Relaxed structures from a DFT study of Zn on Si's site at the Lomer edge dislocation in Si (Fd-3m)

They can include metastable forms and reference structures, such as a clean host or a free molecule. Learned potentials proposed many of the starting structures, and made any amorphous part.

The defect in the dipole's cell (Si559Zn), relaxed in r2SCAN:
560
Lattice="19.118 -19.3038 -1.9265 19.1181 19.3038 1.9234 0 0 15.3992" pbc="T T T"
Si 19.201 -17.247 -0.002
Si 21.216 -15.863 -0.003
Si 17.393 -15.839 -0.002
Si 15.899 -11.673 -0.002
Si 19.631 -11.732 -0.003
Si 23.47 -11.727 -0.003
Si 12.132 -11.552 -0.002
Si 25.45 -10.363 -0.003
Si 10.195 -10.295 -0.002
Si 14.056 -10.285 -0.002
Si 17.787 -10.31 -0.003
Si 21.553 -10.337 -0.003
Si 8.272 -6.478 -0.001
Si 12.118 -6.467 -0.002
Si 15.84 -6.282 -0.003
Si 19.541 -6.173 -0.004
Si 23.406 -6.154 -0.003
Si 27.363 -6.037 -0.003
Si 31.281 -6.035 -0.003
Si 10.193 -5.24 -0.001
Si 6.49 -5.028 0
Si 13.901 -5.012 -0.002
Si 17.597 -4.778 -0.005
Si 21.405 -4.785 -0.004
Si 25.308 -4.74 -0.003
Si 33.344 -4.741 -0.002
Si 29.324 -4.571 -0.002
Si 8.999 -1.246 -0.001
Si 11.38 -1.243 0
Si 5.41 -0.767 0
Si 1.542 -0.71 0
Si 14.962 -0.747 -0.004
Si 22.769 -0.727 -0.002
Si 35.909 -0.666 -0.003
Si 18.818 -0.6 -0.021
Si 26.704 -0.555 -0.002
Si 31.97 -0.543 -0.003
Si 18.852 -18.592 1.923
Si 17.583 -14.481 1.923
Si 21.396 -14.492 1.922
Si 19.533 -13.101 1.922
Si 23.395 -13.13 1.922
Si 15.831 -12.986 1.923
Si 10.195 -9.013 1.922
Si 14.058 -8.997 1.92
Si 17.789 -8.971 1.921
Si 21.555 -8.944 1.921
Si 25.452 -8.928 1.922
Si 29.316 -8.927 1.923
Si 8.259 -7.756 1.923
Si 12.128 -7.744 1.922
Si 15.903 -7.604 1.918
Si 23.474 -7.559 1.921
Si 19.632 -7.546 1.919
Si 27.384 -7.483 1.923
Si 10.193 -3.995 1.925
Si 6.582 -3.727 1.925
Si 13.809 -3.71 1.922
Si 17.414 -3.391 1.899
Si 21.241 -3.403 1.914
Si 25.198 -3.359 1.937
Si 33.471 -3.343 1.923
Si 29.328 -3.112 1.926
Si 8.503 -2.48 1.924
Si 11.88 -2.476 1.925
Si 4.987 -2.102 1.925
Si 15.401 -2.075 1.919
Si 19.249 -1.961 1.893
Si 23.123 -2.034 1.92
Si 35.575 -2.021 1.922
Si 27.085 -1.901 1.926
Si 31.578 -1.894 1.923
Si 7.934 1.896 1.924
Si 12.434 1.901 1.926
Si 3.937 2.023 1.924
Si 16.429 2.044 1.934
Si 20.21 1.989 1.942
Si 24.099 2.065 1.91
Si 34.526 2.102 1.922
Si 27.626 2.473 1.92
Si 31.01 2.484 1.925
Si 10.185 3.115 1.924
Si 6.041 3.345 1.924
Si 14.326 3.351 1.928
Si 18.283 3.445 1.95
Si 22.074 3.378 1.912
Si 25.691 3.702 1.922
Si 32.931 3.728 1.923
Si 29.314 3.991 1.922
Si 8.257 7.487 1.924
Si 12.129 7.485 1.924
Si 19.878 7.548 1.923
Si 16.034 7.567 1.924
Si 23.605 7.599 1.92
Si 27.38 7.74 1.921
Si 10.195 8.928 1.924
Si 14.057 8.934 1.924
Si 17.956 8.948 1.925
Si 21.722 8.971 1.923
Si 25.45 8.993 1.922
Si 23.681 12.987 1.923
Si 16.116 13.133 1.924
Si 19.978 13.103 1.924
Si 18.116 14.494 1.924
Si 21.929 14.483 1.924
Si 19.201 -17.247 3.848
Si 21.216 -15.863 3.847
Si 17.394 -15.838 3.848
Si 15.9 -11.672 3.847
Si 19.631 -11.732 3.847
Si 23.469 -11.727 3.846
Si 12.133 -11.551 3.847
Si 25.45 -10.363 3.847
Si 10.195 -10.294 3.847
Si 14.057 -10.284 3.845
Si 17.788 -10.308 3.846
Si 21.553 -10.337 3.845
Si 12.117 -6.469 3.847
Si 15.84 -6.279 3.833
Si 19.537 -6.175 3.842
Si 23.404 -6.155 3.845
Si 31.282 -6.035 3.848
Si 10.19 -5.243 3.849
Si 6.489 -5.029 3.85
Si 13.899 -5.014 3.846
Si 17.599 -4.775 3.829
Si 21.402 -4.787 3.838
Si 33.344 -4.741 3.848
Si 29.324 -4.573 3.849
Si 8.998 -1.246 3.849
Si 5.409 -0.767 3.85
Si 1.542 -0.71 3.85
Si 22.73 -0.671 3.838
Si 35.908 -0.667 3.847
Si 26.677 -0.547 3.847
Si 31.969 -0.543 3.847
Si 7.542 0.545 3.849
Si 12.833 0.549 3.849
Si 3.604 0.668 3.849
Si 16.781 0.678 3.847
Si 24.54 0.76 3.849
Si 34.102 0.768 3.847
Si 28.131 1.245 3.847
Si 30.512 1.247 3.848
Si 10.188 4.576 3.849
Si 6.167 4.744 3.849
Si 21.916 4.776 3.832
Si 25.607 5.011 3.843
Si 33.023 5.029 3.848
Si 29.317 5.239 3.846
Si 8.228 6.04 3.849
Si 19.976 6.179 3.849
Si 23.67 6.282 3.841
Si 27.39 6.464 3.846
Si 31.238 6.476 3.846
Si 17.957 10.34 3.849
Si 21.724 10.31 3.847
Si 25.453 10.281 3.846
Si 14.059 10.369 3.849
Si 16.041 11.731 3.849
Si 19.881 11.734 3.849
Si 23.612 11.673 3.848
Si 12.135 11.821 3.849
Si 22.119 15.839 3.849
Si 18.296 15.865 3.849
Si 20.312 17.249 3.848
Si 8.27 -6.482 3.85
Si 27.366 -6.042 3.854
Si 25.312 -4.749 3.855
Si 11.38 -1.244 3.851
Si 14.971 -0.754 3.85
Si 18.853 -0.69 3.855
Si 20.668 0.737 3.875
Si 14.208 4.747 3.853
Si 18.09 4.818 3.86
Si 12.149 6.039 3.851
Si 16.098 6.177 3.857
Si 18.852 -18.592 5.773
Si 17.583 -14.481 5.772
Si 21.396 -14.491 5.772
Si 19.533 -13.1 5.772
Si 23.395 -13.13 5.771
Si 15.831 -12.985 5.773
Si 10.194 -9.015 5.773
Si 14.059 -8.994 5.766
Si 17.788 -8.97 5.769
Si 21.554 -8.945 5.77
Si 25.451 -8.928 5.771
Si 29.317 -8.928 5.774
Si 8.256 -7.759 5.776
Si 12.127 -7.745 5.772
Si 15.905 -7.6 5.762
Si 23.473 -7.56 5.769
Si 19.632 -7.547 5.768
Si 27.384 -7.486 5.776
Si 10.189 -3.997 5.774
Si 6.581 -3.727 5.774
Si 13.802 -3.717 5.773
Si 17.388 -3.447 5.769
Si 21.221 -3.427 5.769
Si 25.172 -3.341 5.772
Si 33.469 -3.342 5.773
Si 29.321 -3.11 5.773
Si 8.501 -2.48 5.774
Si 11.877 -2.48 5.774
Si 4.985 -2.102 5.775
Si 15.398 -2.092 5.771
Si 19.202 -2.046 5.771
Si 23.065 -2.015 5.769
Si 35.574 -2.021 5.772
Si 27.067 -1.894 5.773
Si 31.575 -1.894 5.773
Si 7.936 1.896 5.774
Si 12.442 1.898 5.774
Si 3.937 2.023 5.774
Si 16.445 2.026 5.775
Si 20.304 2.05 5.797
Si 24.11 2.092 5.773
Si 34.526 2.102 5.772
Si 27.632 2.479 5.772
Si 31.009 2.48 5.773
Si 10.188 3.113 5.774
Si 6.042 3.345 5.773
Si 14.337 3.345 5.774
Si 18.288 3.438 5.777
Si 22.119 3.45 5.777
Si 25.705 3.717 5.773
Si 32.93 3.726 5.772
Si 29.32 3.995 5.773
Si 8.256 7.487 5.774
Si 12.128 7.486 5.775
Si 16.03 7.576 5.778
Si 19.88 7.552 5.773
Si 23.607 7.603 5.768
Si 27.381 7.741 5.771
Si 10.194 8.929 5.775
Si 14.054 8.939 5.777
Si 17.957 8.95 5.775
Si 21.724 8.974 5.773
Si 25.452 8.995 5.77
Si 23.68 12.985 5.774
Si 16.116 13.134 5.774
Si 19.978 13.102 5.774
Si 18.117 14.494 5.774
Si 21.93 14.482 5.774
Si 19.201 -17.247 7.698
Si 21.216 -15.863 7.697
Si 17.393 -15.838 7.697
Si 15.9 -11.67 7.697
Si 19.63 -11.731 7.697
Si 23.469 -11.727 7.696
Si 12.136 -11.546 7.698
Si 25.449 -10.364 7.696
Si 10.196 -10.293 7.7
Si 14.061 -10.276 7.697
Si 17.787 -10.306 7.696
Si 21.552 -10.336 7.696
Si 8.268 -6.482 7.7
Si 12.113 -6.471 7.698
Si 15.828 -6.3 7.696
Si 19.534 -6.184 7.696
Si 23.402 -6.16 7.696
Si 27.357 -6.034 7.697
Si 31.279 -6.034 7.698
Si 10.188 -5.244 7.699
Si 6.488 -5.029 7.7
Si 13.896 -5.019 7.698
Si 17.581 -4.807 7.694
Si 21.401 -4.798 7.695
Si 25.296 -4.736 7.697
Si 33.342 -4.741 7.698
Si 29.319 -4.571 7.698
Si 8.998 -1.246 7.699
Si 11.38 -1.245 7.699
Si 5.409 -0.768 7.699
Si 14.972 -0.76 7.696
Si 1.542 -0.71 7.699
Si 18.849 -0.704 7.694
Si 22.73 -0.669 7.699
Si 35.908 -0.666 7.697
Si 26.673 -0.544 7.698
Si 31.968 -0.543 7.697
Si 7.542 0.544 7.699
Si 12.835 0.546 7.698
Si 3.604 0.668 7.699
Si 16.782 0.671 7.696
Si 20.665 0.709 7.701
Si 24.538 0.764 7.699
Si 34.102 0.769 7.697
Si 28.13 1.247 7.697
Si 30.512 1.247 7.698
Si 10.19 4.575 7.698
Si 6.168 4.744 7.698
Si 14.214 4.742 7.698
Si 18.105 4.808 7.699
Si 21.929 4.808 7.703
Si 25.613 5.018 7.699
Si 33.023 5.029 7.697
Si 29.322 5.242 7.698
Si 8.229 6.039 7.698
Si 12.153 6.037 7.698
Si 16.105 6.17 7.699
Si 19.977 6.187 7.701
Si 23.682 6.301 7.701
Si 27.396 6.469 7.698
Si 31.242 6.48 7.697
Si 17.959 10.341 7.7
Si 21.724 10.309 7.7
Si 25.449 10.276 7.7
Si 14.057 10.374 7.7
Si 16.041 11.731 7.7
Si 19.881 11.734 7.699
Si 23.612 11.672 7.699
Si 12.134 11.823 7.7
Si 22.118 15.839 7.699
Si 18.295 15.865 7.699
Si 20.311 17.249 7.698
Si 18.852 -18.591 9.623
Si 17.582 -14.48 9.622
Si 21.395 -14.491 9.622
Si 19.533 -13.1 9.622
Si 23.395 -13.13 9.621
Si 15.831 -12.984 9.622
Si 10.195 -9.013 9.626
Si 14.059 -8.995 9.627
Si 17.788 -8.971 9.624
Si 21.554 -8.946 9.622
Si 25.452 -8.929 9.621
Si 29.317 -8.929 9.619
Si 8.258 -7.756 9.627
Si 12.127 -7.744 9.625
Si 15.904 -7.603 9.629
Si 23.473 -7.561 9.622
Si 19.632 -7.548 9.623
Si 27.385 -7.486 9.618
Si 10.189 -3.996 9.623
Si 6.581 -3.726 9.624
Si 13.803 -3.718 9.622
Si 17.387 -3.449 9.619
Si 21.221 -3.428 9.621
Si 25.172 -3.342 9.623
Si 33.469 -3.342 9.623
Si 29.321 -3.11 9.622
Si 8.501 -2.48 9.623
Si 11.877 -2.479 9.623
Si 4.985 -2.102 9.624
Si 15.398 -2.092 9.621
Si 19.201 -2.049 9.614
Si 23.065 -2.016 9.627
Si 35.574 -2.02 9.622
Si 27.067 -1.894 9.622
Si 31.575 -1.893 9.622
Si 7.936 1.896 9.623
Si 12.441 1.898 9.621
Si 3.937 2.023 9.624
Si 16.444 2.025 9.619
Si 20.302 2.048 9.605
Si 24.11 2.091 9.627
Si 34.526 2.103 9.621
Si 27.631 2.479 9.623
Si 31.009 2.48 9.623
Si 10.188 3.113 9.623
Si 6.042 3.345 9.623
Si 14.336 3.345 9.623
Si 18.287 3.438 9.622
Si 22.119 3.448 9.63
Si 25.705 3.717 9.624
Si 32.93 3.727 9.621
Si 29.32 3.995 9.622
Si 8.256 7.487 9.623
Si 12.129 7.484 9.622
Si 16.03 7.575 9.621
Si 19.88 7.55 9.629
Si 23.604 7.599 9.636
Si 27.381 7.741 9.625
Si 10.196 8.926 9.623
Si 14.054 8.938 9.621
Si 17.957 8.949 9.626
Si 21.724 8.973 9.627
Si 25.451 8.993 9.63
Si 23.68 12.986 9.624
Si 16.115 13.134 9.625
Si 19.978 13.102 9.624
Si 18.116 14.494 9.624
Si 21.929 14.482 9.624
Si 19.201 -17.247 11.547
Si 21.216 -15.863 11.547
Si 17.393 -15.838 11.547
Si 15.899 -11.672 11.548
Si 19.631 -11.732 11.547
Si 23.469 -11.727 11.546
Si 12.132 -11.551 11.549
Si 25.45 -10.364 11.547
Si 14.056 -10.284 11.55
Si 17.787 -10.309 11.548
Si 21.553 -10.337 11.547
Si 12.117 -6.468 11.55
Si 19.537 -6.177 11.549
Si 23.404 -6.157 11.547
Si 27.365 -6.042 11.541
Si 31.282 -6.036 11.546
Si 10.192 -5.241 11.55
Si 6.49 -5.028 11.55
Si 13.9 -5.014 11.55
Si 25.311 -4.75 11.539
Si 33.343 -4.741 11.547
Si 29.324 -4.574 11.545
Si 8.998 -1.246 11.548
Si 11.38 -1.244 11.548
Si 5.409 -0.767 11.549
Si 14.97 -0.755 11.543
Si 1.542 -0.71 11.549
Si 18.849 -0.696 11.528
Si 35.908 -0.666 11.546
Si 26.677 -0.547 11.549
Si 31.969 -0.543 11.547
Si 7.542 0.545 11.548
Si 12.832 0.549 11.547
Si 3.604 0.669 11.549
Si 16.779 0.678 11.546
Si 20.666 0.73 11.526
Si 34.102 0.769 11.546
Si 28.13 1.245 11.547
Si 30.512 1.247 11.548
Si 10.188 4.575 11.547
Si 6.167 4.744 11.548
Si 14.207 4.747 11.544
Si 18.089 4.816 11.54
Si 33.023 5.03 11.545
Si 29.318 5.241 11.547
Si 8.228 6.039 11.547
Si 12.149 6.039 11.546
Si 16.097 6.176 11.542
Si 31.24 6.479 11.546
Si 14.06 10.369 11.549
Si 16.041 11.731 11.549
Si 19.881 11.734 11.55
Si 23.612 11.673 11.549
Si 12.136 11.82 11.548
Si 22.118 15.839 11.548
Si 18.295 15.866 11.549
Si 20.311 17.249 11.548
Si 10.195 -10.295 11.55
Si 8.272 -6.478 11.55
Si 15.839 -6.283 11.557
Si 17.596 -4.781 11.557
Si 21.402 -4.79 11.551
Si 22.729 -0.673 11.559
Si 24.539 0.758 11.551
Si 21.911 4.765 11.579
Si 25.607 5.01 11.554
Si 19.975 6.176 11.554
Si 23.666 6.276 11.564
Si 27.39 6.465 11.55
Si 17.957 10.34 11.551
Si 21.724 10.31 11.551
Si 25.452 10.281 11.553
Si 18.853 -18.592 13.473
Si 17.582 -14.481 13.472
Si 21.396 -14.492 13.472
Si 19.533 -13.101 13.472
Si 23.395 -13.13 13.471
Si 15.83 -12.987 13.472
Si 10.196 -9.013 13.474
Si 14.058 -8.996 13.474
Si 17.789 -8.971 13.473
Si 21.555 -8.944 13.472
Si 25.452 -8.928 13.471
Si 29.316 -8.927 13.471
Si 8.259 -7.755 13.475
Si 12.128 -7.744 13.474
Si 15.904 -7.604 13.476
Si 23.474 -7.559 13.472
Si 19.632 -7.547 13.473
Si 27.384 -7.483 13.471
Si 10.194 -3.993 13.474
Si 6.582 -3.726 13.474
Si 13.809 -3.71 13.473
Si 17.409 -3.401 13.484
Si 21.24 -3.407 13.474
Si 25.196 -3.359 13.458
Si 33.471 -3.342 13.472
Si 29.328 -3.112 13.469
Si 8.504 -2.48 13.473
Si 11.881 -2.475 13.474
Si 4.986 -2.101 13.474
Si 15.401 -2.077 13.473
Si 19.241 -1.976 13.484
Si 23.12 -2.035 13.476
Si 35.575 -2.02 13.471
Si 27.083 -1.902 13.47
Si 31.577 -1.895 13.472
Si 7.934 1.896 13.473
Si 12.433 1.901 13.47
Si 3.937 2.023 13.474
Si 16.424 2.044 13.459
Si 20.2 1.974 13.461
Si 24.101 2.062 13.492
Si 34.526 2.103 13.471
Si 27.626 2.474 13.474
Si 31.01 2.484 13.47
Si 10.184 3.115 13.472
Si 6.041 3.346 13.473
Si 14.324 3.352 13.469
Si 18.28 3.443 13.451
Si 22.071 3.365 13.507
Si 25.691 3.702 13.476
Si 32.931 3.729 13.469
Si 29.314 3.992 13.471
Si 8.256 7.487 13.473
Si 12.129 7.484 13.473
Si 19.878 7.547 13.478
Si 16.034 7.567 13.475
Si 23.604 7.599 13.481
Si 27.38 7.74 13.475
Si 10.195 8.928 13.473
Si 14.057 8.934 13.474
Si 17.956 8.947 13.475
Si 21.722 8.971 13.475
Si 25.449 8.992 13.476
Si 23.681 12.987 13.474
Si 16.115 13.134 13.474
Si 19.978 13.103 13.474
Si 18.116 14.494 13.474
Si 21.929 14.483 13.473
Si 7.543 0.545 15.398
Si 12.827 0.556 15.398
Si 3.604 0.669 15.399
Si 16.761 0.711 15.395
Zn 20.854 0.729 15.414
Si 24.569 0.715 15.401
Si 34.103 0.768 15.396
Si 28.145 1.242 15.397
Si 30.521 1.253 15.397
Si 10.188 4.575 15.398
Si 6.167 4.744 15.398
Si 14.21 4.744 15.398
Si 18.105 4.791 15.4
Si 21.906 4.763 15.404
Si 25.604 5.007 15.399
Si 33.022 5.028 15.396
Si 29.316 5.238 15.397
Si 8.229 6.039 15.398
Si 12.15 6.038 15.398
Si 16.109 6.161 15.399
Si 19.972 6.174 15.4
Si 23.662 6.271 15.4
Si 27.388 6.462 15.398
Si 31.237 6.475 15.396
Si 17.957 10.34 15.399
Si 21.723 10.31 15.399
Si 25.453 10.282 15.398
Si 14.059 10.369 15.398
Si 16.041 11.73 15.399
Si 19.88 11.734 15.399
Si 23.612 11.673 15.398
Si 12.135 11.821 15.398
Si 22.119 15.84 15.398
Si 18.296 15.866 15.398
Si 20.311 17.249 15.398
